Simulation summary

hexagonal ZrN (space group P63/mmc) was studied in GGA-PBEsol (remark: doubtful), where its mean Fermi velocity equals 4.765 10⁵ m/s. Within LDA, TiCoCuNi (space group P4mm) (on the lattice of TiCoCuAl) (remark: doubtful) is found to have a mean Fermi velocity of 1.876 10⁵ m/s.